{"compound": "gaseous Cu(dmae)2", "system": "name: bis(2-dimethylaminoethoxo)copper", "method": "ωB97M-V//ωB97X-D3(BJ)", "Cu 3d character of the excess-electron orbital in the rearranged anion [%]": 55, "O 2p character of the excess-electron orbital in the rearranged anion [%]": 25, "Cu 4s character of the excess-electron orbital in the rearranged anion [%]": 11, "root-mean-square radius of the orbital occupied by the excess electron in the rearranged anion [Å]": 1.6}